Simulation summary

Compound & Symmetry & Theory & Theoretical band gap by G0W0, before the exciton [eV] \\
\hline
α-AgVO3 & - & G0W0@r2SCAN, before the exciton & 3.29 \\
LaOF & F-43m & G0W0@r2SCAN, before the exciton & 7.58 \\
potassium magnesium rhodium fluoride KMgRhF6 & P312 & G0W0@r2SCAN, before the exciton & 6.65 \\
scandium gallium oxide Sc3Ga5O12 & P21 & G0W0@r2SCAN, before the exciton & 5.83 \\
Li2Mg5Ge2Te8 & P-3m1 & G0W0@r2SCAN, before the exciton & 1.69 \\
Mg2Ga2O5 & P21 & G0W0@r2SCAN, before the exciton & 5.82 \\
wolframite-type ZnWO4 & - & G0W0@r2SCAN, before the exciton & 4.57 \\
RbMgHF2 & P4/mmm & G0W0@r2SCAN, before the exciton & 9.45 \\
calcium aluminum selenide CaAl2Se4 & Cccm & G0W0@r2SCAN, before the exciton & 4.54 \\
Na3PS4 & I-43m & G0W0@r2SCAN, before the exciton & 4.38 \\
CdZn(SCN)4 & C2 & G0W0@r2SCAN, before the exciton & 6.83 \\